First-principles data

a-TiSi$_{2}$O$_{6}$, one HCl molecule; transition-state theory on PBE0-D3(BJ) on r2SCAN+rVV10 geometries (remark: not checked against measurements; a learned potential made the glass; may hold only below about 10^5 Pa; for the intact gas, which may also react with the glass; uncertain by an order of magnitude or more; a real film may be far more permeable; in some cells counted from a lower form of the glass); dilute-gas permeability at 25 °C (log10 of the value in mol/(m s Pa), median of 5 cells) -41.3
a-Na$_{2}$Si$_{2}$O$_{5}$, one H2 molecule, at one cell's bottleneck, in a ring of 3 Na, 3 Si and 6 O atoms, centred 0.63 Å from the nearest atom of the undisturbed glass, closest contact H to O 1.94 Å; transition-state theory on r2SCAN+rVV10 (remark: not checked against measurements; a learned potential made the glass; bonds of the glass change; the top is approximate, as no saddle converged; uncertain by an order of magnitude or more; a real film may be far more permeable); log₁₀ gas permeability in mol·m/(m²·s·Pa), that cell, dilute limit, 25 °C -28.2; log₁₀ gas permeability in mol·m/(m²·s·Pa), that cell, dilute limit, 200 °C -22.6; log₁₀ gas permeability in mol·m/(m²·s·Pa), that cell, dilute limit, 400 °C -19.8